Simulation summary

Task: estimate the optPBE-vdW result for BaAs₂O₆ [C2/c, #15].
Answer: calculated largest gap near E_F 3.365 eV and calculated energy gap between occupied and unoccupied states 3.365 eV

Task: estimate the mBEEF result for the neutral niobium self-interstitial in Nb₃SnS₆ [P6₃22, #182] (40-atom simulation cell).
Answer: density of states within about 0.4 eV of the Fermi energy 0.304 states/eV per atom

Q: What does r2SCAN meta-GGA give for a nickel dopant on a phosphorus site in wurtzite-derived Mg₂PN₃ (1 out of 6)?
A: The a is 9.736 Å, the b-axis lattice constant is 5.722 Å, the unit-cell parameter c is 4.707 Å, the ⟨d_NN⟩ (dopant site, 4-fold coordination) is 1.793 Å and the ΔV/V (per-atom volumes) is 1.336 %.

Task: estimate the PET-OMAD-S (machine-learned potential) result for TaMo₇Ga₄C₄ [P6̄m2, #187] (middle dopant pair).
Answer: pair interaction energy (negative = attractive) -0.012 eV

Task: estimate the GGA-PBEsol result for Ba₃Pb₅ [Cmcm, #63].
Answer: density of states within about 0.4 eV of the Fermi energy 0.489 states/eV per atom

Q: What does r2SCAN meta-GGA give for a (100) film of SrFeCoSi2 (about 12 Å thick, with Ca for the outermost Sr) (remark: doubtful)?
A: The density of states within about 0.2 eV of the Fermi energy is 0.405 states/eV per atom, the electron spin polarization in an energy window around E_F is -14.01 % and the highest spin magnetic moment among all atomic sites is 2.188 μB.

Q: What does vdW-DF2 give for FeGa₄Al [I4/mcm, #140]?
A: The density of states within about 0.4 eV of the Fermi energy is 0.607 states/eV per atom, the electron spin polarization in an energy window around E_F is -37.78 % and the highest spin magnetic moment among all atomic sites is 1.302 μB.

Q: What does HSE06 hybrid DFT give for the (101̄0) facet of wurtzite MnSe (3.6 Å thick layer) (remark: not the ground state)?
A: The E_surf is 0.34 J/m^2.

Q: What does MS1 give for Br substituting for Se (site 1 of 6) in a sheet of WMo4S4Se6 (1 in 12) (remark: doubtful: it includes the strain energy of another functional's geometry)?
A: The substitution energy E_sub is 1.56 eV.

Q: What does DFT-LDA give for a neutral gallium-site vacancy (site 3 of 3) in Ga₆Al₂As₇Sb [Pmm2, #25] (32-site supercell, all Δμ = 0 relative to the elemental phases) (remark: doubtful: it includes the strain energy of another functional's geometry)?
A: The E_form is 3.12 eV.

Task: estimate the r2SCAN+SOC result for a neutral palladium-site vacancy (next to 3 Ca, 5 Pd and 3 Sb) in Ca₂Pd₉Sb₄ [P3̄m1, #164] (45-site supercell, all Δμ = 0 relative to the elemental phases) (remark: doubtful: it includes the strain energy of another functional's geometry).
Answer: E_form -0.06 eV

Q: What does DFT-LDA give for the (1 0 0) facet of ordered Ga₀.₂Al₀.₈As [I4̄m2, #119] (8.0 Å thick layer)?
A: The calculated bandgap is 1.07 eV.

Q: What does r2SCAN+rVV10 give for a two-dimensional structure of ordered SnS₁.₅Se₀.₅ [P1̄, #2] (1 ML) (remark: doubtful)?
A: The hole effective mass (harmonic mean over directions) is 0.476 mₑ.

Task: estimate the revTPSS result for a neutral selenium-on-sulfur antisite defect (site 2 of 3) in Pb₇SnS₄Se₄ [P2/m, #10] (32-site supercell, all Δμ = 0 relative to the elemental phases).
Answer: E_form -0.11 eV

Q: What does r2SCAN meta-GGA give for the (1 1 0) facet of Eu₂RuH₆ [Fm3̄m, #225] (10.4 Å thick layer)?
A: The workfunction is 2.66 eV.

Q: What does MS1 give for the (1 0 0) facet of Mg₂IrSi₂ [P4/mbm, #127] (12.4 Å thick layer)?
A: The density of states within about 0.2 eV of the Fermi energy is 0.404 states/eV per atom.